DFT results

When the gas-phase reaction ReCp(CO)2(py) → ReCp(CO)2 + pyridine (py: pyridine) is calculated with PBE0-D3(BJ) (remark: not checked against measurements), the bond dissociation enthalpy at 298 K is 188.8 kJ/mol and the ΔS_rxn at 298 K and 1 bar is 168 J/(mol K).